| Crystal | System | Functional | Remark | Result |
|---|---|---|---|---|
| NH2/H-terminated Si(100)-(2×1) (one of each per dimer, all NH2 on the same side of the dimer row) | reaction Si-H* + Ru(tmm)(CO)3 → Si-Ru(CO)3(tmm·H)* (Ru(tmm)(CO)3 = tricarbonyl(trimethylenemethane)ruthenium), 10 Pa gas pressure, 1.18 nm² cell | transition-state theory on optB88-vdW//r2SCAN+rVV10 | r2SCAN+rVV10 missed its lab check on sticking probabilities; from a constrained structure, not a true saddle; the product can fall back, so it assumes a further step that takes 1 s; with estimated vibrations | log10 of the net rate per site in s⁻¹ at 150 °C, for this reaction in the absence of competing ones -14.6; log10 of the net rate per site in s⁻¹ at 250 °C, for this reaction in the absence of competing ones -12.1; log10 of the net rate per site in s⁻¹ at 350 °C, for this reaction in the absence of competing ones -10.4; log10 of the net rate per site in s⁻¹ at 450 °C, for this reaction in the absence of competing ones -10.1 |
| W (110), bare | reaction [C6H6N]* + HfCp2Cl2 → Cl* + [C6H6N]Hf(C5H5)2Cl* (HfCp2Cl2 = dichlorobis(cyclopentadienyl)hafnium) at a full inhibitor layer of aniline (bound by aniline → C6H6N* + ½ H2; 2.7 per nm²), 10 Pa gas pressure, 1.48 nm² cell | transition-state theory on r2SCAN+rVV10 | not checked against measurements; an unconfirmed saddle; the product can fall back, so it assumes a further step that takes 1 s; with estimated vibrations | log10 of the net rate per site in s⁻¹ at 150 °C, for this reaction in the absence of competing ones -6.4; log10 of the net rate per site in s⁻¹ at 250 °C, for this reaction in the absence of competing ones -5.8; log10 of the net rate per site in s⁻¹ at 350 °C, for this reaction in the absence of competing ones -7.0 |
| a-HfO2 with a surface OH coverage of 6.7 per nm² | reaction O-H* + HfCp2Me2 → O-Hf(C5H5)2Me* + CH4 (HfCp2Me2 = bis(cyclopentadienyl)dimethylhafnium) at a full inhibitor layer of butanethiol (bound by BuSH + OH* → C4H9S* + H2O; 3.3 per nm²), less one molecule per cell,, 10 Pa gas pressure, 1.19 nm² cell | transition-state theory on r2SCAN+rVV10 | not checked against measurements; from a constrained structure, not a true saddle; one patch of a glass that a learned potential made; the top may be a constrained point on the way into the layer; with estimated vibrations | log10 of the net rate per site in s⁻¹ at 150 °C, for this reaction in the absence of competing ones 1.3; log10 of the net rate per site in s⁻¹ at 250 °C, for this reaction in the absence of competing ones 0.6; log10 of the net rate per site in s⁻¹ at 350 °C, for this reaction in the absence of competing ones 0.1 |
| bare Mo(110) | reaction MoF6 → MoF4* + F* + F* at a full inhibitor layer of butanethiol (bound by BuSH → C4H9S* + ½ H2; 5.9 per nm²), less one molecule per cell,, 1.54 nm² cell, gas at 10 Pa | transition-state theory on rev-vdW-DF2//r2SCAN+rVV10 | not checked against measurements; from a constrained structure, not a true saddle; the inhibitors move aside, over an unknown barrier; with estimated vibrations | log10 of the net rate per site in s⁻¹ at 250 °C, for this reaction in the absence of competing ones 4.2; log10 of the net rate per site in s⁻¹ at 400 °C, for this reaction in the absence of competing ones 4.1; log10 of the net rate per site in s⁻¹ at 550 °C, for this reaction in the absence of competing ones 4.1 |
| TiN(100) (clean surface) | reaction [C4H7O]* + Mo(CO)6 → [C4H7O]Mo(CO)5* + CO at a full inhibitor layer of butanal (bound by butanal → C4H7O* + ½ H2; 5.6 per nm²), 10 Pa gas pressure, 1.78 nm² cell | transition-state theory on r2SCAN+rVV10 | not checked against measurements; an unconfirmed saddle; the separated products may be too high; with estimated vibrations | log10 of the net rate per site in s⁻¹ at 150 °C, for this reaction in the absence of competing ones -26.3; log10 of the net rate per site in s⁻¹ at 250 °C, for this reaction in the absence of competing ones -21.7; log10 of the net rate per site in s⁻¹ at 350 °C, for this reaction in the absence of competing ones -18.5 |
| Cl-covered α-cristobalite SiO2(101) (Cl coverage 4.9 nm⁻²) | reaction Cl* + Hf(MeCp)2Me(OMe) → OMe* + Hf(MeCp)2MeCl (Hf(MeCp)2Me(OMe) = methoxo(methyl)bis(methylcyclopentadienyl)hafnium), 10 Pa gas pressure, 1.63 nm² cell | transition-state theory on r2SCAN+rVV10 | this method missed its lab check on sticking probabilities; a higher saddle may lie on the way; an unconfirmed saddle; from a constrained structure, not a true saddle | log10 of the net rate per site in s⁻¹ at 150 °C, for this reaction in the absence of competing ones -8.3; log10 of the net rate per site in s⁻¹ at 250 °C, for this reaction in the absence of competing ones -7.6; log10 of the net rate per site in s⁻¹ at 350 °C, for this reaction in the absence of competing ones -7.0; log10 of the net rate per site in s⁻¹ at 450 °C, for this reaction in the absence of competing ones -6.6 |
| bare TiSi2(001) in the C54 phase | reaction C4H12NSi* → CH3* + C3H9NSi* at a full inhibitor layer of bis(dimethylamino)dimethylsilane (bound by SiMe2(NMe2)2 → SiC4H12N* + C2H6N*; 1.3 per nm²), slab cell with a surface area of 1.57 nm² | transition-state theory on r2SCAN+rVV10 | this method missed its lab check on layers' densities and losses; faster ways of decomposing weren't searched; the product can fall back, so it assumes a further step that takes 1 s; the products may lie far above their lowest places; the slab has a lower form; with estimated vibrations | log10 of the net rate per site in s⁻¹ at 150 °C, for this reaction in the absence of competing ones -4.9; log10 of the net rate per site in s⁻¹ at 250 °C, for this reaction in the absence of competing ones -4.1; log10 of the net rate per site in s⁻¹ at 350 °C, for this reaction in the absence of competing ones -3.5; log10 of the net rate per site in s⁻¹ at 450 °C, for this reaction in the absence of competing ones -3.2 |
| bare Cu(111) | reaction Ru(dmpd)2 → C14H21Ru* + H* (by C-H scission; Ru(dmpd)2 = bis(2,4-dimethylpentadienyl)ruthenium) at a full inhibitor layer of aniline (bound by aniline → C6H6N* + ½ H2; 5.4 per nm²), less one molecule per cell,, 1.48 nm² cell, gas at 10 Pa | transition-state theory on r2SCAN+rVV10 | not checked against measurements; a product has no bond to the surface, and might desorb; with estimated vibrations | log10 of the net rate per site in s⁻¹ at 150 °C, for this reaction in the absence of competing ones -32.6; log10 of the net rate per site in s⁻¹ at 250 °C, for this reaction in the absence of competing ones -26.6; log10 of the net rate per site in s⁻¹ at 350 °C, for this reaction in the absence of competing ones -22.4 |
| Pt (111), bare | reaction Hf(OiPr)4 → Hf(OiPr)3* + OiPr* (Hf(OiPr)4 = tetraisopropoxohafnium), 10 Pa gas pressure, 1.67 nm² cell | transition-state theory on r2SCAN+rVV10 | this method missed its lab check on sticking probabilities; its electronic state is in doubt; the product can fall back, so it assumes a further step that takes 1 s; the saddle may be that of another motion; with estimated vibrations | log10 of the net rate per site in s⁻¹ at 150 °C, for this reaction in the absence of competing ones -5.6; log10 of the net rate per site in s⁻¹ at 250 °C, for this reaction in the absence of competing ones -4.1; log10 of the net rate per site in s⁻¹ at 350 °C, for this reaction in the absence of competing ones -3.1; log10 of the net rate per site in s⁻¹ at 450 °C, for this reaction in the absence of competing ones -2.4 |
| Ru (0001), bare | reaction [C4H9S]* + Ru(acac)2(CO)2 → [C4H9S]Ru(acac)2(CO)* + CO (Ru(acac)2(CO)2 = bis(acetylacetonato)dicarbonylruthenium) at a full inhibitor layer of butanethiol (bound by BuSH → C4H9S* + ½ H2; 5.7 per nm²), less one molecule per cell,, 10 Pa gas pressure, 1.57 nm² cell | transition-state theory on r2SCAN+rVV10 | not checked against measurements; from a constrained structure, not a true saddle; the final products' energy is unknown; with estimated vibrations | log10 of the net rate per site in s⁻¹ at 150 °C, for this reaction in the absence of competing ones -50.2; log10 of the net rate per site in s⁻¹ at 250 °C, for this reaction in the absence of competing ones -41.3; log10 of the net rate per site in s⁻¹ at 350 °C, for this reaction in the absence of competing ones -35.2 |
| OH- and NH-terminated β-Si3N4(0001) (6.0 OH/nm², 6.0 NH/nm²) | reaction Mo(PhEt)2 → Mo(PhEt)* + PhEt (Mo(PhEt)2 = bis(ethylbenzene)molybdenum), 10 Pa gas pressure, 1.50 nm² cell | transition-state theory on rev-vdW-DF2//r2SCAN+rVV10 | this method missed its lab check on sticking probabilities; a higher saddle may lie on the way; a lower path may exist; an upper limit; the final products' energy is unknown; the product isn't quite the equation's; the slab has a lower form; with estimated vibrations | log10 of the net rate per site in s⁻¹ at 150 °C, for this reaction in the absence of competing ones -19.8; log10 of the net rate per site in s⁻¹ at 250 °C, for this reaction in the absence of competing ones -16.3; log10 of the net rate per site in s⁻¹ at 350 °C, for this reaction in the absence of competing ones -13.9; log10 of the net rate per site in s⁻¹ at 450 °C, for this reaction in the absence of competing ones -12.2 |